First-principles data

[PBEsol ΔSCF on HSE06 geometries] HfO2 on Ge(001), O atom (bonded to 2 Hf at 1.95 to 2.01 Å with an angle of 166°; 3.6 Å from the defect's centre; 2.5 Å into the amorphous HfO2 from the interface) at a Ge dangling bond (backed by two Ge and one O) with added Cl (charge 0; 0.1 Å into the amorphous HfO2 from the interface) in a stack (remark: atoms' shifts narrowly missed their lab check; one small model of the interface): O 1s chemical shift relative to the same atom in the absence of the defect = -0.37 eV, O 1s initial-state shift referenced to the same atom without the defect = -0.28 eV, ΔEB^final(O 1s), screening term only, vs. the same atom without the defect = -0.09 eV